First-principles data

## amorphous In-Ga-Zn oxide (In:Ga:Zn = 3:1:2), Zn atom (bonded to 4 O; 3.23 Å from the defect) at an O vacancy holding one H (charge -1; as H on metal; the missing O was bonded to 3 In and 1 Zn; nearest metals Zn at 1.7 Å, In at 2.1 Å, In at 2.4 Å, In at 2.5 Å and In at 3.5 Å)
DFT (r2SCAN) results
remark: not checked against measurements; a learned potential made the glass; it may ionize in a larger cell; metals trap two of the electrons, and in HSE06 such forms are almost never as stable as charge +1; without the cell's charged background, about 0.2 eV higher per unit of positive charge; with the core hole its sign may differ
initial-state ΔBE(Zn 1s) vs. the Zn mean in the defect-free film: -0.01 eV
initial-state Zn 1s core-level shift (CLS) from the same atom's binding energy in the pristine structure: -0.01 eV

## amorphous In-Zn oxide (In:Zn = 1:3), Zn atom (bonded to 4 O; 3.00 Å from the defect) at interstitial H (charge -1; as H on metal; nearest metals Zn at 1.6 Å, Zn at 1.9 Å, In at 2.7 Å, Zn at 2.9 Å and Zn at 2.9 Å)
DFT (r2SCAN) results
remark: not checked against measurements; a learned potential made the glass; usually not the lowest form at this charge; includes a lasting rearrangement of the glass; without the cell's charged background, about 0.2 eV higher per unit of positive charge; with the core hole its sign may differ
initial-state ΔBE(Zn 1s) vs. the Zn mean in the defect-free film: -0.39 eV
initial-state Zn 1s core-level shift (CLS) from the same atom's binding energy in the pristine structure: -0.18 eV

## amorphous InGaZnO4, Zn atom (bonded to 4 O; to 5 O without the defect; 2.27 Å from the defect) at an O vacancy (charge 0; the missing O was bonded to 1 In and 2 Zn; nearest metals Zn at 1.9 Å, In at 1.9 Å, Zn at 2.3 Å, Ga at 2.8 Å and Ga at 3.0 Å)
DFT (r2SCAN) results
remark: not checked against measurements; a learned potential made the glass; with the core hole its sign may differ
initial-state ΔBE(Zn 1s) vs. the Zn mean in the defect-free film: 0.43 eV
initial-state Zn 1s core-level shift (CLS) from the same atom's binding energy in the pristine structure: 0.46 eV

## gallium zinc oxide (amorphous, 1 Ga per 5 Zn), Zn atom (bonded to 4 O; 3.33 Å from the defect) at an O vacancy holding two H (charge 0; as two H on metals; the missing O was bonded to 4 Zn; nearest metals Zn at 1.7 Å, Zn at 1.8 Å, Zn at 2.8 Å, Zn at 2.9 Å and Zn at 3.7 Å)
DFT (r2SCAN) results
remark: not checked against measurements; a learned potential made the glass; with the core hole its sign may differ
initial-state ΔBE(Zn 1s) vs. the Zn mean in the defect-free film: -0.14 eV
initial-state Zn 1s core-level shift (CLS) from the same atom's binding energy in the pristine structure: -0.38 eV

## indium zinc oxide (amorphous, 1 In per 2 Zn), Zn atom (bonded to 4 O; 2.54 Å from the defect) at an O vacancy (charge 0; the missing O was bonded to 1 In and 3 Zn; nearest metals In at 1.9 Å, Zn at 2.0 Å, Zn at 2.5 Å, Zn at 2.6 Å and Zn at 3.3 Å)
DFT (r2SCAN) results
remark: not checked against measurements; a learned potential made the glass; the structure isn't a minimum in HSE06; includes a lasting rearrangement of the glass; with the core hole its sign may differ
initial-state ΔBE(Zn 1s) vs. the Zn mean in the defect-free film: 0.59 eV
initial-state Zn 1s core-level shift (CLS) from the same atom's binding energy in the pristine structure: 0.52 eV

## gallium zinc oxide (amorphous, 1 Ga per 1 Zn), Zn atom (bonded to 4 O; 3.50 Å from the defect) at an O vacancy holding one H (charge +1; as H on metal; the missing O was bonded to 1 Ga and 3 Zn; nearest metals Zn at 1.7 Å, Zn at 1.8 Å, Zn at 2.6 Å, Ga at 3.2 Å and Ga at 3.2 Å)
DFT (r2SCAN) results
remark: not checked against measurements; a learned potential made the glass; includes a lasting rearrangement of the glass; without the cell's charged background, about 0.2 eV higher per unit of positive charge; with the core hole its sign may differ
initial-state ΔBE(Zn 1s) vs. the Zn mean in the defect-free film: 0.27 eV
initial-state Zn 1s core-level shift (CLS) from the same atom's binding energy in the pristine structure: -0.04 eV

## amorphous In-Ga-Zn-O (In:Ga:Zn = 2:1:1), Zn atom (bonded to 5 O; to 4 O without the defect; 3.57 Å from the defect) at an O vacancy (charge 0; the missing O was bonded to 2 In and 2 Zn; nearest metals Zn at 1.6 Å, In at 1.9 Å, In at 2.2 Å, Zn at 2.4 Å and In at 3.5 Å)
DFT (r2SCAN) results
remark: not checked against measurements; a learned potential made the glass; with the core hole its sign may differ
initial-state ΔBE(Zn 1s) vs. the Zn mean in the defect-free film: 0.09 eV
initial-state Zn 1s core-level shift (CLS) from the same atom's binding energy in the pristine structure: 0.21 eV

## amorphous In-Ga-Zn-O (In:Ga:Zn = 1:1:4), Zn atom (bonded to 4 O; 2.64 Å from the defect) at interstitial H (charge -1; as a hydroxyl; nearest metals Ga at 2.5 Å, Zn at 2.6 Å, Zn at 2.6 Å, In at 2.6 Å and Zn at 2.7 Å)
DFT (r2SCAN) results
remark: not checked against measurements; a learned potential made the glass; it may ionize in a larger cell; metals trap two of the electrons, and in HSE06 such forms are almost never as stable as charge +1; without the cell's charged background, about 0.2 eV higher per unit of positive charge; with the core hole its sign may differ
initial-state ΔBE(Zn 1s) vs. the Zn mean in the defect-free film: 0.38 eV
initial-state Zn 1s core-level shift (CLS) from the same atom's binding energy in the pristine structure: -0.10 eV

## amorphous In-Ga-Zn oxide (In:Ga:Zn = 5:1:6), Zn atom (with a share of the trapped electrons; neighbours O at 1.91, 2.12 and 2.13 Å; nearest metal Zn at 2.39 Å; 4.11 Å from the defect) at interstitial H (charge -1; as a hydroxyl; nearest metals Zn at 2.3 Å, Zn at 2.4 Å, Zn at 2.8 Å, Zn at 2.8 Å and In at 2.8 Å)
DFT (r2SCAN) results
remark: not checked against measurements; a learned potential made the glass; it may ionize in a larger cell; metals trap two of the electrons, and in HSE06 such forms are almost never as stable as charge +1; includes a lasting rearrangement of the glass; without the cell's charged background, about 0.2 eV higher per unit of positive charge; with the core hole its sign may differ
initial-state ΔBE(Zn 1s) vs. the Zn mean in the defect-free film: 1.03 eV
initial-state Zn 1s core-level shift (CLS) from the same atom's binding energy in the pristine structure: 0.86 eV

## indium zinc oxide (amorphous, 1 In per 5 Zn), Zn atom (neighbours O at 1.92, 1.98 and 2.00 Å; H at 1.71 Å; nearest metal Zn at 2.85 Å; 1.71 Å from the defect) at an O vacancy holding one H (charge +1; as H on metal; the missing O was bonded to 4 Zn; nearest metals Zn at 1.8 Å, Zn at 1.8 Å, Zn at 2.4 Å, Zn at 2.9 Å and Zn at 3.1 Å)
DFT (r2SCAN) results
remark: not checked against measurements; a learned potential made the glass; without the cell's charged background, about 0.2 eV higher per unit of positive charge; with the core hole its sign may differ
initial-state ΔBE(Zn 1s) vs. the Zn mean in the defect-free film: 0.33 eV
initial-state Zn 1s core-level shift (CLS) from the same atom's binding energy in the pristine structure: 0.58 eV

## gallium zinc oxide (amorphous, 1 Ga per 2 Zn), Zn atom (bonded to 4 O; 3.14 Å from the defect) at interstitial H (charge -1; as a hydroxyl; nearest metals Ga at 2.3 Å, Ga at 2.5 Å, Ga at 2.6 Å, Zn at 3.1 Å and Zn at 3.1 Å)
DFT (r2SCAN) results
remark: not checked against measurements; a learned potential made the glass; metals trap two of the electrons, and in HSE06 such forms are almost never as stable as charge +1; without the cell's charged background, about 0.2 eV higher per unit of positive charge; with the core hole its sign may differ
initial-state ΔBE(Zn 1s) vs. the Zn mean in the defect-free film: -0.30 eV
initial-state Zn 1s core-level shift (CLS) from the same atom's binding energy in the pristine structure: -0.45 eV

## amorphous In-Ga-Zn-O (In:Ga:Zn = 1:3:6), Zn atom (neighbours O at 1.88, 1.93, 2.01 and 2.03 Å; nearest metal Zn at 3.03 Å; 2.42 Å from the defect) at interstitial H (charge +1; as a hydroxyl; nearest metals Ga at 2.4 Å, Zn at 2.4 Å, Zn at 2.6 Å, Ga at 3.2 Å and Zn at 3.4 Å)
DFT (r2SCAN) results
remark: not checked against measurements; a learned potential made the glass; without the cell's charged background, about 0.2 eV higher per unit of positive charge; with the core hole its sign may differ
initial-state ΔBE(Zn 1s) vs. the Zn mean in the defect-free film: 0.19 eV
initial-state Zn 1s core-level shift (CLS) from the same atom's binding energy in the pristine structure: 0.41 eV